| crystal | space group | case | experiment | method | remark | calculated bandgap [eV] |
|---|---|---|---|---|---|---|
| monoclinic HfTiS4 | C2/m, #12 | - | - | DFT-r2SCAN | - | 0.55 |
| monoclinic Au2GeO3 | P21/m, #11 | - | - | HSE06+D3(BJ) | - | 0.00 |
| tetragonal MgBi2O6 | P42/mnm, #136 | biaxial ε_∥ = +2%, (001) plane | unstrained MgBi2O6 (P42/mnm): optical gap 1.61 eV (diffuse reflectance) | WC | - | 0.00 |
| Ba2CuAgSb2 | P-6m2 | - | - | B3PW91 | - | 0.89 |
| tetragonal CuAuSn | I4/mmm, #139 | uniaxial strain ∥ [100]: +1.2% | - | DFT-HSE06 | - | 0.00 |
| trigonal MoCl6 | P-31m, #162 | pressure: 0.5 GPa | - | HSE06+D3 | - | 1.91 |
| monoclinic silicon(IV) sulfide (SiS2) | P21/c, #14 | - | - | r2SCANh+SOC | - | 4.12 |
| monoclinic Ti2WAl2 | C2/m, #12 | - | - | HSEsol | - | 0.00 |
| InAl5SbAs5 | P3m1 | - | - | rMGGAC | - | 1.64 |
| rhombohedral KNaSrCaI6 | R3, #146 | uniaxial strain ∥ [11-20]: +2% | - | DFT-HSE06 | - | 5.14 |
| tetragonal Zr5Te4 | I4/m, #87 | uniaxial strain ∥ [100]: +3% | - | WC | - | 0.00 |
| hexagonal Ti3Pd2PtIn3 | P-62m, #189 | uniaxial strain ∥ [0001]: +1.2% | - | HISS | - | 0.00 |
| Ag5InF8 | C2/m | - | - | DFT-HSE06 | - | 2.31 |
| vacancy-ordered double perovskite rubidium hexachloroplatinate(IV) | - | (001) plane strained biaxially by +1%, remaining dimensions unchanged | - | GW (G₀W₀@HSE06) | - | 4.86 |
| PS2 | P-3m1 | - | - | HSE06+D3(BJ) | - | 0.00 |
| cubic ScMn2 | Fd-3m, #227 | - | - | PBEsol+DMFT | - | 0.00 |
| cubic PtAg | Pm-3m, #221 | - | - | WC | - | 0.00 |
| tetragonal Ti2NbCu6Al3 | P4/mmm, #123 | biaxial ε_∥ = -1%, (001) plane | - | DFT-HSE06 | - | 0.00 |
| tetragonal La2MnIr3P4 | P-4m2, #115 | - | - | SCAN+rVV10 | - | 0.00 |
| orthorhombic In5AlP5Sb | Pmm2, #25 | uniaxial strain ∥ [100]: -2% | - | DFT-HSE06 | - | 0.82 |
| monoclinic ZrNb2VN4 | P2/m, #10 | ISPIN = 1 | - | DFT-PBEsol | - | 0.00 |
| rhombohedral VNi3 | R-3m, #166 | constrained to the NbNi3 lattice | - | DFT-r2SCAN | - | 0.00 |
| monoclinic C3HClTe3 | P21/c, #14 | pressure: 6 GPa | - | HSE06+D3(BJ) | doubtful: the cell isn't fully relaxed | 0.84 |
| trigonal InGa4AlN6 | P3, #143 | uniaxial strain ∥ [0001]: -1% | - | r2SCAN+D3(BJ) | - | 2.28 |
| Cd3CaO4 | Cmmm | +1% biaxial strain in the (001) plane, other dimensions held | - | DFT-r2SCAN | - | 0.70 |
| tetragonal V3Re2Al | P4/mmm, #123 | - | - | DFT-PBEsol | - | 0.00 |
| orthorhombic Ag3Sn | - | - | band gap 0 eV (a metal, no gap) | DFT-HSE06 | - | 0.00 |
| rhombohedral MgFeCl6 | R-3, #148 | - | - | DFT-r2SCAN | - | 0.00 |
| Hf4MnFe3 | P4/mmm | at 8 GPa | - | DFT (LDA) | - | 0.00 |
| triclinic ZrTeSe | P1, #1 | P1 ordering, 58% unlike pairs | - | DFT-HSE06 | - | 0.00 |
| cubic Cu3IrIn8 | Pm-3m, #221 | - | - | HISS | - | 0.00 |
| stannite MgCu2SnS4 | - | - | band gap 1.6 eV | DFT-HSE06 | - | 1.52 |